First-principles data

solid Cr(C14H16)(CO)3 (C14H16 has SMILES C=C(C)CC1=C(C)Cc2ccccc21), molecular solid crystallizing in P21/c, primitive cell containing 4 formula units by rev-vdW-DF2 => average Cr–C bond length 2.099 Å, min. intermol. O-H dist. 2.32 Å, min. intermol. C-H dist. 2.81 Å, intermolecular d_min(C···C) 3.42 Å